DFT results

## PdBaGe3(1 0 0) slab (I4mm), 9.1 Å thick
r2SCAN+SOC results
surface formation energy: 0.74 J m⁻²

## Ge5Si4C (Imm2), neutral silicon-on-germanium antisite (site 2 of 5), 50-atom supercell, elemental reference states
PET-MAD-S 1.6 (machine-learned potential) results
defect formation energy: -0.10 eV

## Sc4Te4Se(1 1 0) slab (C2/m), 7.5 Å thick
DFT (LDA) results
workfunction: 4.05 eV

## KCuO2 (Cmcm), (100) surface, 8.9 Å film
DFT-PBEsol results
ionization energy: 3.65 eV

## CoZrSi(0 1 0) slab (P2_1/m), 7.5 Å thick
DFT-r2SCAN results
DOS near EF (about ±0.2 eV): 0.734 states/eV per atom

## Hf4InC2Sb, (11-20) film, about 8 Å thick (on the ordered crystal's own axes)
N12 results
DOS near EF (about ±0.2 eV): 0.541 states/eV per atom

## Nb3As2P (Imm2), neutral arsenic-on-phosphorus antisite, 36-atom supercell, elemental reference states
DFT-PBEsol results
defect formation energy: 0.72 eV

## HNiOCl (R3m), (010) surface, 6.5 Å film
DFT-r2SCAN results
magnetic moment per atom: 0.50 μB/atom